DFT results

Within HSE06 on r²SCAN geometries, an In atom (neighbours O at 2.07, 2.08, 2.10, 2.14 and 2.26 Å; nearest metal Zn at 2.96 Å; 5.43 Å from the defect) at an O vacancy holding one H (charge 0; as H on metal; the missing O was bonded to 1 In and 3 Zn; nearest metals Zn at 1.7 Å, Zn at 1.9 Å, Zn at 2.6 Å, In at 2.7 Å and Ga at 3.2 Å) in am-InGaZnO4 (remark: a learned potential made the glass; this form is never the stable one in HSE06) is found to have a net s spin on the atom (in its PAW sphere) of 0.004 electrons, a net p spin on the atom (in its PAW sphere) of 0.001 electrons and a net d spin on the atom (in its PAW sphere) of 0.000 electrons.